First-principles data

We ran r2SCAN+rVV10 on C₂H₄ adsorbed on freestanding monolayer h-BN (associative (non-dissociative) adsorption at 0.74 nm⁻²) and found that its minimum nonbonded C(ads)···B(surf) distance is 3.36 Å, its largest Δr(C–H) upon adsorption is 0.001 Å and its largest change in carbon-carbon bond length on adsorption is 0.000 Å.